DFT results

At the r2SCAN level, monoclinic GaAlS3 (space group #9) shows a highest polar longitudinal optical phonon frequency of 535 cm⁻¹.

According to r2SCAN, orthorhombic AgCuZrS3 (space group #63) has a highest polar longitudinal optical phonon frequency of 334 cm⁻¹.

At the r2SCAN and r2SCAN+rVV10 level, cubic Mg3ZnSe4 (space group #215) shows a highest polar longitudinal optical phonon frequency of 343 cm⁻¹.

At the r2SCAN level, Nd(HCO2)3 (space group R3m) shows a highest polar longitudinal optical phonon frequency of 3041 cm⁻¹.

At the r2SCAN and r2SCAN+rVV10 level, monoclinic digallium triselenide (Ga2Se3) (space group #12) shows a highest polar longitudinal optical phonon frequency of 304 cm⁻¹.

According to r2SCAN and r2SCAN+rVV10, orthorhombic C4H7ClN2Na2O4S (space group #74) has a highest polar longitudinal optical phonon frequency of 3588 cm⁻¹.

At the r2SCAN+U and HSE06 level, Ruddlesden–Popper potassium tetrafluoronickelate shows a highest polar longitudinal optical phonon frequency of 512 cm⁻¹.

According to r2SCAN and r2SCAN+rVV10, WMoTe3Se (space group P3m1) has a highest polar longitudinal optical phonon frequency of 296 cm⁻¹.

According to r2SCAN and r2SCAN+rVV10, CaAs2S4 (space group P1) has a highest polar longitudinal optical phonon frequency of 431 cm⁻¹.

According to r2SCAN and r2SCAN+rVV10, rhombohedral In7S10 (space group #155) has a highest polar longitudinal optical phonon frequency of 377 cm⁻¹.

At the r2SCAN level, triclinic La2W2O9 (space group #2) shows a highest polar longitudinal optical phonon frequency of 921 cm⁻¹.

According to r2SCAN, monoclinic Ca2AgSbO6 (space group #11) has a highest polar longitudinal optical phonon frequency of 707 cm⁻¹.

According to r2SCAN and r2SCAN+rVV10, Tl5Se2I (space group I4/mcm) has a highest polar longitudinal optical phonon frequency of 131 cm⁻¹.

According to r2SCAN, tetragonal sodium tetrahydroborate (space group #137) has a highest polar longitudinal optical phonon frequency of 2458 cm⁻¹.

At the r2SCAN+U and HSE06 level, triclinic Sr2Cr3O8 (space group #2) shows a highest polar longitudinal optical phonon frequency of 767 cm⁻¹.

According to r2SCAN, orthorhombic Dy2SiO4Se (space group #57) has a highest polar longitudinal optical phonon frequency of 1001 cm⁻¹.

At the r2SCAN level, monoclinic PdV2O6 (space group #15) shows a highest polar longitudinal optical phonon frequency of 986 cm⁻¹.

According to r2SCAN+U and HSE06, cobaltomenite (CoSeO3·2H2O) has a highest polar longitudinal optical phonon frequency of 3577 cm⁻¹.

At the r2SCAN level, hexagonal YAlCO (space group #186) shows a highest polar longitudinal optical phonon frequency of 796 cm⁻¹.

At the r2SCAN level, Bi2OS2 (space group Cmc21) shows a highest polar longitudinal optical phonon frequency of 490 cm⁻¹.

At the r2SCAN and r2SCAN+rVV10 level, Be(H2PO2)2 (space group P41212) shows a highest polar longitudinal optical phonon frequency of 2483 cm⁻¹.

At the r2SCAN and HSE06 level, tetragonal K2CuP2O7 (space group #113) shows a highest polar longitudinal optical phonon frequency of 1244 cm⁻¹.

At the r2SCAN and r2SCAN+rVV10 level, monoclinic Se2S (space group #5) shows a highest polar longitudinal optical phonon frequency of 331 cm⁻¹.

At the r2SCAN and PBEsol level, triclinic Gd3NbO7 (space group #2) shows a highest polar longitudinal optical phonon frequency of 697 cm⁻¹.